{"compound": "titanium gold silicide (Ti5Au2Si2)", "space_group": "Cmce", "method": "r2SCAN", "hyperbolic window width [eV]": 0.00, "mean imaginary dielectric constant ε₂ due to interband transitions at wavelengths of 800 to 2500 nm": 45}
{"compound": "AgAu4Zn10", "space_group": "R-3m", "method": "r2SCAN", "hyperbolic window width [eV]": 0.00, "mean imaginary dielectric constant ε₂ due to interband transitions at wavelengths of 800 to 2500 nm": 22}
{"compound": "strontium cobalt silicide (SrCo2Si)", "space_group": "R-3m", "method": "r2SCAN", "hyperbolic window width [eV]": 0.49, "mean imaginary dielectric constant ε₂ due to interband transitions at wavelengths of 800 to 2500 nm": 10}
{"compound": "intermetallic Er2Zn17", "space_group": "R-3m", "method": "r2SCAN", "hyperbolic window width [eV]": 0.00, "mean imaginary dielectric constant ε₂ due to interband transitions at wavelengths of 800 to 2500 nm": 50}